Calculated properties

Within RPBE//rev-vdW-DF2, the N$_2$H$_4$* → 2 NH$_2$* step on Mo(110) bearing an adlayer of 1.1 C$_6$H$_6$/nm² (in-plane cell area 1.75 nm²) is found to have an activation energy from the adsorbed reactant of 0.36 eV and a reverse activation energy relative to the separately adsorbed products of 3.05 eV.
Within r2SCAN+rVV10//rev-vdW-DF2, the reaction Rh(cod)(Cp)* → Rh(Cp)* + cod* on Rh(211) (cod: 1,5-cyclooctadiene) (remark: the same calculation in rev-vdW-DF2 missed its lab check; an adsorbate's ring lies on the surface, and has nearly left its metal; DFT didn't follow the whole path; the slab's lower magnetic state isn't used) is found to have an activation energy from the adsorbed reactant of 0.47 eV.
the reaction Ir(CH2CHCHCH2)(Cp)* → Ir(CH2CHCHCH2)* + (Cp)* on Ir(211) precovered with 7.7 O per nm² (1.82 nm² cell) was studied in optB88-vdW//rev-vdW-DF2 (remark: the same calculation in rev-vdW-DF2 missed its lab check on clean surfaces' barriers; the barrier may be too high, as the path starts above the reactants' lowest state; DFT didn't follow the whole path), where its activation energy from the adsorbed reactant equals 1.99 eV and its transition-state energy referenced to the vapor-phase reactant equals -0.37 eV.
the decomposition of surface-bound RuCl4 to surface-bound RuCl3 and Cl on Ru(0001) with 5.9 coadsorbed CH3 per nm² (supercell area of 1.02 nm²) was studied in r2SCAN+rVV10//rev-vdW-DF2 (remark: the same calculation in rev-vdW-DF2 missed its lab check on clean surfaces' barriers; the saddle has no imaginary mode on a rigid slab; the layer rearranges into a higher form than its reference, and a lower one may exist; may be bound too weakly, as this method favours another spin), where its activation energy from the adsorbed reactant equals 0.22 eV, its transition-state energy referenced to the vapor-phase reactant equals -4.41 eV and its ΔE$_a$,app (covered − clean), with gas-phase reference states equals 2.02 eV.